Formula & Symmetry & Case & Method & Average bond length from Zr to its 4 closest atoms [Å] \\
\hline
HfZrSnSiO8 & Pmm2 & 2 + 2 superlattice & DFT (r2SCAN) & 2.132 \\